{"formula": "byströmite (magnesium antimonate)", "xc": "r2SCAN", "G [GPa]": 107, "Young's modulus E [GPa]": 270}
{"formula": "MnFeGa2", "sg": "I4/mmm", "xc": "r2SCAN", "maximum atomic magnetic moment μ_max [μB]": 3.43, "saturation magnetic polarisation Js [T]": 0.00, "magnitude of the spin polarisation P at the Fermi energy [%]": 0.00, "ferromagnetic stabilization energy relative to the lowest competing magnetic order [meV per magnetic atom]": -38}
{"formula": "K3Ni2SbO6", "sg": "C2/m", "xc": "HSE06", "calculated minimum direct energy gap [eV]": 4.31}
{"formula": "Zn4B6O13", "sg": "I-43m", "xc": "r2SCAN", "net magnetic moment μ [Bohr magnetons per atom]": 0.00}
{"formula": "Sn2Ge (10-1)", "sg": "C2/m", "xc": "r2SCAN", "surface energy σ [J m⁻²]": 0.88}
{"formula": "Co8AlSi4", "sg": "R-3m", "xc": "r2SCAN", "mean atomic volume [A^3/atom]": 10.6}
{"formula": "Mo2CoNi3Si3", "sg": "Pnma", "xc": "r2SCAN", "bulk modulus B0 [GPa]": 221}
{"formula": "Y7NiB13", "sg": "P-6", "xc": "r2SCAN", "crystal density [g/cm^3]": 5.18, "decomposition energy (negative if stable) [meV per atom]": 64, "E_coh [eV atom⁻¹]": 5.98, "D(EF) [per eV per atom]": 0.49}